* Li2InAlSe4 (I-4): PET-OMat-S (machine-learned potential) G_VRH 16.65 GPa, Young's modulus (Voigt–Reuss–Hill average) 42.90 GPa, second-order elastic constant C11 47.75 GPa, second-order elastic constant C12 23.44 GPa, second-order elastic constant C13 28.25 GPa, second-order elastic constant C33 49.47 GPa
* F6TiY (Fm-3m): PET-OMat-S (machine-learned potential) G_VRH 32.54 GPa, Young's modulus (Voigt–Reuss–Hill average) 86.38 GPa, second-order elastic constant C11 211.2 GPa, second-order elastic constant C12 19.33 GPa, second-order elastic constant C44 12.52 GPa, VRH Poisson's ratio 0.327
* GaSi2Y2 (P4/mbm): hybrid DFT (HSE06) G_VRH 54.24 GPa, Young's modulus (Voigt–Reuss–Hill average) 131.5 GPa, second-order elastic constant C11 107.0 GPa, second-order elastic constant C12 47.77 GPa, second-order elastic constant C13 56.07 GPa, second-order elastic constant C33 172.4 GPa
* Ca3Ni2O5 (Immm): PET-OMat-S (machine-learned potential) G_VRH 68.44 GPa, Young's modulus (Voigt–Reuss–Hill average) 169.7 GPa, VRH Poisson's ratio 0.240, v_L (polycrystal) 6.829 km s⁻¹, speed of sound (shear waves, polycrystal) 3.996 km s⁻¹, Debye temperature from elastic wave velocities 571.4 K
* Zr2CSi (Pmc21): PET-MAD-S 1.6 (machine-learned potential) G_VRH 114.0 GPa, Young's modulus (Voigt–Reuss–Hill average) 280.2 GPa, VRH Poisson's ratio 0.229, v_L (polycrystal) 7.182 km s⁻¹, speed of sound (shear waves, polycrystal) 4.258 km s⁻¹, Debye temperature from elastic wave velocities 573.2 K
* CsBaGaCl6 (P312): MACE-MPA-0+D3(BJ) (machine-learned potential) G_VRH 4.37 GPa, Young's modulus (Voigt–Reuss–Hill average) 11.81 GPa, second-order elastic constant C11 24.96 GPa, second-order elastic constant C12 18.37 GPa, second-order elastic constant C13 8.83 GPa, second-order elastic constant C33 12.04 GPa
* CuInTi2 (P4/mmm): SevenNet-l3i5 (machine-learned potential) G_VRH 36.18 GPa, Young's modulus (Voigt–Reuss–Hill average) 97.67 GPa, second-order elastic constant C11 130.6 GPa, second-order elastic constant C12 91.60 GPa, second-order elastic constant C13 96.97 GPa, second-order elastic constant C33 147.1 GPa
* NaTlZnS2 (C2/m): PET-OMAD-S+D3(BJ) (machine-learned potential) G_VRH 13.89 GPa, Young's modulus (Voigt–Reuss–Hill average) 37.17 GPa, VRH Poisson's ratio 0.338, v_L (polycrystal) 3.227 km s⁻¹, speed of sound (shear waves, polycrystal) 1.596 km s⁻¹, Debye temperature from elastic wave velocities 191.1 K
* CdIn2O6Zn2 (R3m): MACE-MPA-0 (machine-learned potential) G_VRH 37.49 GPa, Young's modulus (Voigt–Reuss–Hill average) 102.2 GPa, second-order elastic constant C11 185.5 GPa, second-order elastic constant C12 120.1 GPa, second-order elastic constant C13 81.24 GPa, second-order elastic constant C33 185.0 GPa
* CN2NbV2 (Amm2): SevenNet-0 (machine-learned potential) G_VRH 111.5 GPa, Young's modulus (Voigt–Reuss–Hill average) 300.4 GPa, VRH Poisson's ratio 0.347, v_L (polycrystal) 8.431 km s⁻¹, speed of sound (shear waves, polycrystal) 4.078 km s⁻¹, Debye temperature from elastic wave velocities 640.0 K
* L10 NiPd (P4/mmm): PET-OMat-S (machine-learned potential) G_VRH 65.74 GPa, Young's modulus (Voigt–Reuss–Hill average) 175.3 GPa, second-order elastic constant C11 267.0 GPa, second-order elastic constant C12 106.7 GPa, second-order elastic constant C13 154.4 GPa, second-order elastic constant C33 211.2 GPa
* Cd2Pb2S3Se (C2): DFT (PBEsol) G_VRH 27.57 GPa, Young's modulus (Voigt–Reuss–Hill average) 72.15 GPa, VRH Poisson's ratio 0.308, v_L (polycrystal) 3.696 km s⁻¹, speed of sound (shear waves, polycrystal) 1.946 km s⁻¹
* In4GaN5 (Imm2): GFN1-xTB (tight binding) G_VRH 34.03 GPa, Young's modulus (Voigt–Reuss–Hill average) 89.46 GPa, VRH Poisson's ratio 0.314, hardness (Vickers, empirical estimate) 5.139 GPa, v_L (polycrystal) 4.539 km s⁻¹, speed of sound (shear waves, polycrystal) 2.362 km s⁻¹
* CsS3V (C2221): DFT (PBEsol) G_VRH 13.16 GPa, Young's modulus (Voigt–Reuss–Hill average) 33.08 GPa, VRH Poisson's ratio 0.257, v_L (polycrystal) 3.272 km s⁻¹, speed of sound (shear waves, polycrystal) 1.871 km s⁻¹, Debye temperature from elastic wave velocities 212.4 K
* CaCu3Ge (P4mm): PET-OMat-S (machine-learned potential) G_VRH 29.50 GPa, Young's modulus (Voigt–Reuss–Hill average) 78.24 GPa, second-order elastic constant C11 122.8 GPa, second-order elastic constant C12 23.36 GPa, second-order elastic constant C13 69.02 GPa, second-order elastic constant C33 124.9 GPa
* TiSnSe2Te2 (C2/m): PET-MAD-S 1.6 (machine-learned potential) (remark: doubtful: it relaxed to a cell whose proportions differ from the given one's by over 8%) G_VRH 10.68 GPa, Young's modulus (Voigt–Reuss–Hill average) 27.25 GPa, VRH Poisson's ratio 0.275, v_L (polycrystal) 2.507 km s⁻¹, speed of sound (shear waves, polycrystal) 1.396 km s⁻¹, Debye temperature from elastic wave velocities 150.2 K
* FLu2NSe (C2/m): PET-MAD-S 1.6 (machine-learned potential) G_VRH 43.94 GPa, Young's modulus (Voigt–Reuss–Hill average) 111.2 GPa, frequency of the highest optical mode at Γ in the computed cell 642.1 cm^-1, VRH Poisson's ratio 0.266, v_L (polycrystal) 3.952 km s⁻¹, speed of sound (shear waves, polycrystal) 2.233 km s⁻¹
* Be2HgS2Se2Zn (Cmm2): MACE-MPA-0 (machine-learned potential) G_VRH 31.75 GPa, Young's modulus (Voigt–Reuss–Hill average) 82.18 GPa, frequency of the highest optical mode at Γ in the computed cell 481.5 cm^-1, energy relative to the composition-weighted average of HgZn3S2Se2 and HgBe3S2Se2 in their Cmm2 forms -6.129 meV per atom, VRH Poisson's ratio 0.294, v_L (polycrystal) 4.580 km s⁻¹
* MgPtV6 (Pm-3): MACE-MPA-0 (machine-learned potential) G_VRH 45.37 GPa, Young's modulus (Voigt–Reuss–Hill average) 122.7 GPa, second-order elastic constant C11 211.5 GPa, second-order elastic constant C12 101.3 GPa, second-order elastic constant C44 39.83 GPa, VRH Poisson's ratio 0.352
* AlCuNiZr (P-3m1): EAM (force field) G_VRH 24.50 GPa, Young's modulus (Voigt–Reuss–Hill average) 68.21 GPa, relative total energy (F-43m phase taken as zero) 81.86 meV per atom, VRH Poisson's ratio 0.392, v_L (polycrystal) 4.634 km s⁻¹, speed of sound (shear waves, polycrystal) 1.951 km s⁻¹
* In4Al3PAs6 (R3m): MACE-MPA-0 (machine-learned potential) G_VRH 25.41 GPa, Young's modulus (Voigt–Reuss–Hill average) 67.10 GPa, second-order elastic constant C11 104.2 GPa, second-order elastic constant C12 45.06 GPa, second-order elastic constant C13 36.52 GPa, second-order elastic constant C33 116.4 GPa
* La4S3Se3 (Pmc21): MACE-MPA-0+D3(BJ) (machine-learned potential) G_VRH 31.61 GPa, Young's modulus (Voigt–Reuss–Hill average) 81.83 GPa, frequency of the highest optical mode at Γ in the computed cell 267.4 cm^-1, energy relative to the composition-weighted average of La2S3 and La2Se3 in their Pnma forms 11.88 meV per atom, VRH Poisson's ratio 0.294, v_L (polycrystal) 4.357 km s⁻¹
* P4Sr3Zn2 (C2/m): DFT (PBEsol) G_VRH 38.68 GPa, Young's modulus (Voigt–Reuss–Hill average) 95.31 GPa, VRH Poisson's ratio 0.232, v_L (polycrystal) 5.066 km s⁻¹, speed of sound (shear waves, polycrystal) 2.992 km s⁻¹, Debye temperature from elastic wave velocities 351.7 K
* Ti3Ru4Pt (Pmmm): MACE-MPA-0 (machine-learned potential) (remark: doubtful: the cell is unstable against strain in DFT) G_VRH 83.54 GPa, Young's modulus (Voigt–Reuss–Hill average) 224.8 GPa, VRH Poisson's ratio 0.345, v_L (polycrystal) 5.793 km s⁻¹, speed of sound (shear waves, polycrystal) 2.816 km s⁻¹, Debye temperature from elastic wave velocities 385.1 K